Simulation summary

compound, space group, system, functional, remark, result
wurtzite AlN, P6_3mc, "B substituting for Al adjacent to Sc substituting for Al, lowest-energy configuration for each charge state", HSE06 hybrid DFT, not checked against measurements, "relaxation volume (charge +1, Fermi level at the valence band top) 2.6 Å³; relaxation volume (charge +1, Fermi level at the conduction band bottom) 9.6 Å³; slope of the formation energy with tensile biaxial strain in the (001) plane (charge +1, Fermi level at the valence band top) -11 meV/%; slope of the formation energy with tensile strain under uniaxial stress along [100] (charge +1, Fermi level at the valence band top, minimum over orientations) -39 meV/%; slope of the formation energy with tensile strain under uniaxial stress along [100] (charge +1, Fermi level at the valence band top, maximum over orientations) 67 meV/%"
4H-SiC, P6_3mc, "Ga substituting for Si adjacent to a Si-on-C antisite defect, lowest-energy configuration for each charge state", r2SCAN meta-GGA, not checked against measurements, "relaxation volume (charge 0) 18.2 Å³; slope of the formation energy with tensile biaxial strain in the (001) plane (charge 0) -426 meV/%; slope of the formation energy with tensile strain under uniaxial stress along [100] (charge 0, minimum over orientations) -232 meV/%; slope of the formation energy with tensile strain under uniaxial stress along [100] (charge 0, maximum over orientations) -140 meV/%"
Si-I, -, "Pt substitutional adjacent to the C interstitial, lowest-energy configuration for each charge state", HSE06 hybrid DFT, -, "relaxation volume (charge -1, Fermi level at the valence band top) 0.4 Å³; relaxation volume (charge -1, Fermi level at the conduction band bottom) 3.2 Å³; slope of the formation energy with tensile biaxial strain in the (001) plane (charge -1, Fermi level at the valence band top, minimum over orientations) -141 meV/%; slope of the formation energy with tensile biaxial strain in the (001) plane (charge -1, Fermi level at the valence band top, maximum over orientations) 272 meV/%; slope of the formation energy with tensile strain under uniaxial stress along [110] (charge -1, Fermi level at the valence band top, minimum over orientations) -108 meV/%; slope of the formation energy with tensile strain under uniaxial stress along [110] (charge -1, Fermi level at the valence band top, maximum over orientations) 139 meV/%"
hexagonal GaN, -, "Fe substituting for Ga adjacent to S substituting for N, lowest-energy configuration for each charge state", HSE06 hybrid DFT, not checked against measurements, "relaxation volume (charge +1, Fermi level at the valence band top) 13.3 Å³; relaxation volume (charge +1, Fermi level at the conduction band bottom) 19.4 Å³; slope of the formation energy with tensile biaxial strain in the (001) plane (charge +1, Fermi level at the valence band top) -299 meV/%; slope of the formation energy with tensile strain under uniaxial stress along [100] (charge +1, Fermi level at the valence band top) -102 meV/%"
zincblende InP, -, "Nb substituting for In, lowest-energy configuration for each charge state", HSE06 hybrid DFT, -, relaxation volume (charge 0) -3.6 Å³; slope of the formation energy with tensile biaxial strain in the (001) plane (charge 0) 14 meV/%; slope of the formation energy with tensile strain under uniaxial stress along [110] (charge 0) 7 meV/%
polar orthorhombic HfO2, Pca2_1, "N substituting for O adjacent to Sr substituting for Hf, lowest-energy configuration for each charge state", r2SCAN meta-GGA, not checked against measurements, relaxation volume (charge 0) 16.1 Å³
zircon-type HfSiO4, -, "Pt interstitial, in the most stable geometry along its diffusion pathway", GGA-PBEsol, not checked against measurements, relaxation volume (charge 0) 11.0 Å³
monoclinic ZrO2, P21/c, "N on O's site next to Si on Zr's site, in its lowest form at each charge", r2SCAN meta-GGA, not checked against measurements, "relaxation volume (charge -1, Fermi level at the valence band top) 5.5 Å³; relaxation volume (charge -1, Fermi level at the conduction band bottom) 5.4 Å³; slope of the formation energy with tensile biaxial strain in the (001) plane (charge -1, Fermi level at the valence band top) 88 meV/%; slope of the formation energy with tensile strain under uniaxial stress along [100] (charge -1, Fermi level at the valence band top) -36 meV/%"
alpha-Al2O3, R-3c, "Ga on Al's site next to La on Al's site, in its lowest form at each charge", r2SCAN meta-GGA, not checked against measurements, "relaxation volume (charge +1, Fermi level at the valence band top) 21.0 Å³; relaxation volume (charge +1, Fermi level at the conduction band bottom) 28.9 Å³"
zincblende AlAs, F-43m, "Sc substituting for Al, lowest-energy configuration for each charge state", DD-r2SCAN, not checked against measurements, relaxation volume (charge 0) 10.8 Å³; slope of the formation energy with tensile biaxial strain in the (001) plane (charge 0) -55 meV/%; slope of the formation energy with tensile strain under uniaxial stress along [110] (charge 0) -27 meV/%
zincblende GaAs, -, "Ge interstitial, in the most stable geometry along its diffusion pathway", r2SCAN meta-GGA, this method missed its lab check, relaxation volume (charge 0) 29.6 Å³
diamond-cubic Ge, Fd-3m, "In–vacancy pair, lowest-energy configuration for each charge state", r2SCAN meta-GGA, -, "relaxation volume (charge 0) -16.0 Å³; slope of the formation energy with tensile biaxial strain in the (001) plane (charge 0, minimum over orientations) 76 meV/%; slope of the formation energy with tensile biaxial strain in the (001) plane (charge 0, maximum over orientations) 102 meV/%; slope of the formation energy with tensile strain under uniaxial stress along [110] (charge 0, minimum over orientations) -25 meV/%; slope of the formation energy with tensile strain under uniaxial stress along [110] (charge 0, maximum over orientations) 99 meV/%"